Calculated properties

When Nb at the Ta position (Nb$_{Ta}$) in copper(II) tantalate (CuTa$_2$O$_6$) (Imm2) (1 in 8) is calculated with r2SCAN, the substitution energy is 0.7 eV.